{"compound": "intermetallic TaMo7", "space_group": "Immm", "method": "DFT-r2SCAN", "magnetic moment [Bohr magnetons per atom]": 0.00}
{"compound": "BePt17O36 (beryllium platinum oxide)", "space_group": "P-3m1", "method": "optB86b-vdW", "volume per atom [A^3/atom]": 11.6}